Simulation summary

a Σ3(112) grain boundary in Mo with its tight atom taken out, in a 2-fold cell by LDA (SIESTA, on a learned potential's structure, basis: double-ζ polarised, mesh ang: 28, reach ang: 12, transmission mesh ang: 130) => GB resistance-area product (RA) 0.831 fΩ m²